* triclinic Al4Si2SeS (P1): HSE06 energy relative to the I-4 ordering 43.25 meV atom⁻¹
* Zn2SnGeAs4 (Aem2): r2SCAN energy relative to the I-4 ordering 27.96 meV atom⁻¹
* MgAl2Se4 (I-42m): PBEsol energy relative to the I-4 ordering 16.68 meV atom⁻¹
* Cu2ZnGeS4 (Aem2): PBEsol+D3 (remark: doubtful: it includes the strain energy of another functional's geometry) energy relative to the I-4 ordering 8.887 meV atom⁻¹
* orthorhombic Ag2SbGaSe4 (Fmm2): r2SCAN energy relative to the I-4 ordering -29.92 meV atom⁻¹
* Cd4SeSPo2 (Aem2): HISS (remark: doubtful: it includes the strain energy of another functional's geometry) energy relative to the I-4 ordering 1.506 meV atom⁻¹
* orthorhombic MgZnSn2As4 (Fmm2): HSE06 (remark: doubtful: it includes the strain energy of another functional's geometry) energy relative to the I-4 ordering 8.602 meV atom⁻¹
* orthorhombic Zn4SeSTe2 (Fmm2): r2SCAN energy relative to the I-4 ordering 17.13 meV atom⁻¹
* triclinic MgCdGe2As4 (P1): optB88-vdW (remark: doubtful: it includes the strain energy of another functional's geometry) energy relative to the I-4 ordering -0.222 meV atom⁻¹
* orthorhombic Cu2CdSnSe4 (copper cadmium tin selenide) (Fmm2): r2SCAN energy relative to the I-4 ordering -4.008 meV atom⁻¹
* orthorhombic Ag2InAsS4 (Fmm2): AM05 (remark: doubtful: it includes the strain energy of another functional's geometry) energy relative to the I-4 ordering -6.283 meV atom⁻¹
* triclinic MgBeSnPbAs4 (P1): PBEsol+D3(BJ) (remark: doubtful: it includes the strain energy of another functional's geometry) energy relative to the I-4 ordering -5.577 meV atom⁻¹